## InPd12Sc3 (P4/mmm), Zn(Pd) defect (site 4 of 5), 4.17% Zn substitution
r²SCAN results
electronic DOS in a window of about ±0.4 eV centered on the Fermi energy: 0.483 states/eV per atom

## Hf7N8Pd (Cm), near pair
PET-OMat-S (machine-learned potential) results
pair interaction energy E_int (negative values indicate attraction): -0.368 eV